Calculated properties

Calculations on the etch step *Mo + *F → MoF(g) (the Mo is an adatom, and takes F from the terrace) on Mo(110) with 0.9×10¹⁴ F/cm² on its terrace (1.12 nm² supercell) with transition-state theory on r2SCAN+rVV10 (remark: not checked against measurements; a higher saddle may lie on the way; the products lie above the transition state) yield a decimal logarithm of the rate constant for surmounting the barrier (s⁻¹) at T = 25 °C of 4.5, a decimal logarithm of the rate constant for surmounting the barrier (s⁻¹) at T = 250 °C of 8.2 and a decimal logarithm of the rate constant for surmounting the barrier (s⁻¹) at T = 600 °C of 10.1.

With transition-state theory on HSE06-D3(BJ)//r2SCAN+rVV10, we obtain for the etch step (*Si)SiF3 → *SiF + SiF2(g) (SiF2 leaving; once the site has reacted with 2 HF) on dimer-reconstructed Si(100)-(2×1) surface with each dimer atom capped by one H (1.18 nm² supercell) (remark: r2SCAN+rVV10 missed its lab check on barriers) a decimal logarithm of the rate constant for surmounting the barrier (s⁻¹) at T = 25 °C of -23.9, a decimal logarithm of the rate constant for surmounting the barrier (s⁻¹) at T = 250 °C of -7.8 and a decimal logarithm of the rate constant for surmounting the barrier (s⁻¹) at T = 600 °C of 0.7.

With transition-state theory on ωB97M-V//r2SCAN+rVV10, we obtain for the reaction Si-H* + ZrCl4 → Si-ZrCl3* + HCl (ligand exchange on a hydrogen-ended surface) on Si0.5Ge0.5(100)-(2×1) slab whose dimer atoms each carry one H (1.22 nm² supercell) (remark: not checked against measurements; one random arrangement of the alloy; the products lie above the transition state) a lg(k/s⁻¹), adsorbed state → TS, at 300 °C of -2.2 and a lg(k/s⁻¹), adsorbed state → TS, at 400 °C of 0.1.

Calculations on the reaction O-H* + MgCp2 → O-Mg(C5H5)* + CpH (first ligand exchange) on alpha-cristobalite SiO2 (101) surface, single silanol coverage 4.9 /nm² (1.63 nm² supercell) with transition-state theory on rev-vdW-DF2//r2SCAN+rVV10 (remark: r2SCAN+rVV10 missed its lab check on barriers; the products lie above the transition state) yield a lg(k/s⁻¹), adsorbed state → TS, at 100 °C of 10.0, a lg(k/s⁻¹), adsorbed state → TS, at 200 °C of 10.5, a lg(k/s⁻¹), adsorbed state → TS, at 300 °C of 10.9 and a lg(k/s⁻¹), adsorbed state → TS, at 400 °C of 11.2.

Calculations on the reaction P (second layer) + Si (top layer) → P (top layer) + Si (second layer) (direct exchange between the top two layers; the two bonded atoms swap places directly, with no adatom or vacancy to help) on clean Si(001)-2×1, strained by +3.0% in its plane (2.51 nm² cell) with transition-state theory on rev-vdW-DF2//r2SCAN+rVV10 (remark: not checked against measurements; a bare dimer is flat rather than buckled in some state; on this stretched face a flat dimer may be lower) yield a decadic logarithm of the kinetic constant for passing over the barrier, k in s⁻¹, at 400 °C of 3.5, a decadic logarithm of the kinetic constant for passing over the barrier, k in s⁻¹, at 600 °C of 5.7, a decadic logarithm of the kinetic constant for passing over the barrier, k in s⁻¹, at 800 °C of 7.0 and a decadic logarithm of the kinetic constant for passing over the barrier, k in s⁻¹, at 1000 °C of 7.9.

Calculations on the reaction NH3(g) → NH2* + H* (dissociative adsorption; NH2 goes to the Al atom and H to the N atom) at two bonded surface atoms (bare Al and bare N) on clean AlN(10-10) surface (1.23 nm² supercell) with transition-state theory on rev-vdW-DF2//r2SCAN+rVV10 (remark: r2SCAN+rVV10 missed its lab check on barriers) yield a lg(k/s⁻¹), adsorbed state → TS, at 1100 °C of 11.1, a lg(k/s⁻¹), adsorbed state → TS, at 1350 °C of 11.5 and a lg(k/s⁻¹), adsorbed state → TS, at 1600 °C of 11.7.

With transition-state theory on r2SCAN+rVV10, we obtain for the reaction O-H* + GaMe3 → O-GaMe2* + CH4 (first ligand exchange) on 2×1-reconstructed Ge(100) with OH and H sharing each dimer and no alternation of the OH side along the row (1.28 nm² supercell) (remark: this method missed its lab check on barriers) a lg(k/s⁻¹), adsorbed state → TS, at 400 °C of 6.1.

Calculations on the reaction SiHCl(g) → SiHCl* (addition to dangling bonds; the Si atom bridges the two sites) at two neighbouring atoms of a step's edge (bare C and bare C) on bilayer-stepped 4H-SiC(0001), otherwise H-saturated (2.62 nm² supercell) with transition-state theory on ωB97M-V//r2SCAN+rVV10 (remark: r2SCAN+rVV10 missed its lab check on barriers; a spin crossing wasn't calculated) yield a lg(k/s⁻¹), adsorbed state → TS, at 1100 °C of 12.3, a lg(k/s⁻¹), adsorbed state → TS, at 1350 °C of 12.3 and a lg(k/s⁻¹), adsorbed state → TS, at 1600 °C of 12.4.

With transition-state theory on ωB97M-V//r2SCAN+rVV10, we obtain for the reaction SiCl2(g) + Cl* → SiCl3* (insertion in a surface bond) at a surface Si atom on Si0.75Ge0.25(001)-2×1 with Cl surface coverage, in-plane lattice constant fixed to that of Si (ε = −1.0%) (2.36 nm² supercell) (remark: not checked against measurements; one random arrangement of the alloy) a lg(k/s⁻¹), adsorbed state → TS, at 800 °C of 9.2.

With transition-state theory on RPBE//r2SCAN+rVV10, we obtain for the reaction Cl* + H* → HCl(g) (recombinative desorption) at the two atoms of one dimer (Si-Cl and Si-H) on otherwise H-covered Si(001)-2×1, with one As atom in the nearest like top site that isn't bonded to the site (no H on As, 2.36 nm² cell) (remark: r2SCAN+rVV10 missed its lab check on barriers; the products lie above the transition state; the saddle may be that of another motion) a decadic logarithm of the kinetic constant for passing over the barrier, k in s⁻¹, at 400 °C of -4.1, a decadic logarithm of the kinetic constant for passing over the barrier, k in s⁻¹, at 600 °C of 0.2, a decadic logarithm of the kinetic constant for passing over the barrier, k in s⁻¹, at 800 °C of 3.0 and a decadic logarithm of the kinetic constant for passing over the barrier, k in s⁻¹, at 1000 °C of 4.8.

Calculations on the ligand transfer F* + Si(CH3)4 → CH3* + SiF(CH3)3, which hands CH3 to a top Al atom (originally bonded to 5 F) on AlF3 (amorphous) (1.39 nm² supercell) with transition-state theory on HSE06-D3(BJ)//r2SCAN+rVV10 (remark: r2SCAN+rVV10 missed its lab check on barriers; a lower path may exist; one site of one small amorphous model) yield a log10 of the rate coefficient in s⁻¹ for crossing the activation barrier from the adsorbed state, 150 °C of -12.1, a log10 of the rate coefficient in s⁻¹ for crossing the activation barrier from the adsorbed state, 250 °C of -7.5 and a log10 of the rate coefficient in s⁻¹ for crossing the activation barrier from the adsorbed state, 350 °C of -4.4.

Calculations on the reaction Zn (adatom) + In (top layer) → Zn (top layer) + In (adatom) (an adatom's exchange into the top layer) on clean InN(10-10) surface (1.61 nm² supercell) with transition-state theory on RPBE//r2SCAN+rVV10 (remark: not checked against measurements) yield a decadic logarithm of the kinetic constant for passing over the barrier, k in s⁻¹, at 400 °C of 6.3, a decadic logarithm of the kinetic constant for passing over the barrier, k in s⁻¹, at 550 °C of 7.5 and a decadic logarithm of the kinetic constant for passing over the barrier, k in s⁻¹, at 700 °C of 8.3.